Calculated properties

clean rutile TiO<sub>2</sub>(110) surface, Si atom (in C3H9Si; bonded to 3 C, and to O of the surface) of reacted SiMe3Cl (split into C3H9Si (on O) and Cl (on Ti)), at a coverage of 0.87/nm²; PBEsol ΔSCF on r2SCAN+rVV10 geometries (remark: its lab check passed, but had no case like this; other products may be lower); E<sub>B</sub>(Si 2p3/2) (adsorbate-free surface E<sub>vac</sub> = 0, calibrated to one experimental line): 106.04 eV
Sn at the Σ5 (001) twist grain boundary in fcc Ir, one solute atom per 0.74 nm²; r²SCAN (remark: only its sign was checked against measurements); effect of solute on work of separation, per solute atom, Rice-Wang (positive = cohesion-enhancing, negative = embrittling), without solute rearrangement to other surface sites: -1.61 eV; work of separation with solute minus that without, per area (solute not moved to another surface site after cleavage): -0.35 J m-2
a Ge dangling bond (backed by two Ge and one O) with added Cl near the interface of GeO2 on Ge(001), 0.8 Å into the Ge from interface 1; r²SCAN (remark: one site in one model; the site was built around H, so may be tight; a lower structure may be missing; not checked against measurements); passivation energy relative to Cl<sub>2</sub> molecules (negative if exothermic) with the Fermi level at Ge midgap: -1.46 eV; E(products) − E(reactants) for passivation by HCl yielding 1/2 H<sub>2</sub>, with ε<sub>F</sub> at germanium midgap: -0.49 eV
a shorted capacitor of polar (Pca21) Hf0.5Zr0.5O2 (001) on Ti-ended TiN(111) and under Mo(110), 8 cation planes thick, ordered alloy, rock-salt TiN and bcc Mo strained to fit the film, abrupt single-domain model, polarization counted from cubic fluorite, polarized away from the top interface, planes counted from the interface that the polarization points away from; r2SCAN+rVV10 (remark: not checked against measurements; the film became distorted at an interface); local cation–anion polar displacement normal to the interface at cation plane 2: 0.22 Å; local cation–anion polar displacement normal to the interface at cation plane 3: 0.24 Å; local cation–anion polar displacement normal to the interface at cation plane 4: 0.24 Å; local cation–anion polar displacement normal to the interface at cation plane 5: 0.24 Å; local cation–anion polar displacement normal to the interface at cation plane 6: 0.24 Å; local cation–anion polar displacement normal to the interface at cation plane 7: 0.16 Å